Simulation summary

We ran r²SCAN+rVV10 on the (110) surface of HfTiMoPd intermetallic (P4mm, #99) (film thickness 4.6 Å) (remark: doubtful: it includes the strain energy of another functional's geometry) and found that its surface energy is 2.3 J/m2.